W3Co3Pt2 (Pmm2) by r2SCAN-L → calculated band gap 0.0 eV
C18H18Cl2N2O2 (P-1), -3% biaxial strain in the (010) plane, other dimensions held by HSE06+D3(BJ) → calculated band gap 3.6 eV
Ba2PbS3 (P-3m1), on the lattice of Ba2CaS3 by HSE06 → calculated band gap 2.9 eV
In4S3Se2Te (No. 8) by HSE06+D3(BJ) → calculated band gap 0.0 eV
HMnOI (No. 36) by evGW@r2SCAN → calculated band gap 3.4 eV
Li2HgGeS3Se (No. 8) by HSE06 → calculated band gap 2.5 eV
Hf7Co6 (No. 166) by GAM → calculated band gap 0.0 eV
MgB2GeO6 (R-3) by DD-r2SCANH → calculated band gap 8.4 eV